Calculated properties

[r2SCAN on r2SCAN+rVV10 geometries] unsupported 5-cation-layer (111) slab cleaved from ferroelectric o-HfO₂ (Pca21), c as polar axis, peroxo groups on both surfaces from 1 additional O per 45 Å² on each (remark: not checked against measurements; includes the effect of the field from its faces' net charge): slab energy in excess of the bulk crystal and free O₂ at 0 K, divided by the total area of both surfaces = 1.567 J/m^2, E − E_ref (ref.: bulk monoclinic P21/c with isolated O₂ at 0 K) = 501.1 meV per cation, peroxide formation energy per added O, referenced to the clean slab and O₂ (negative = exothermic) = 0.184 eV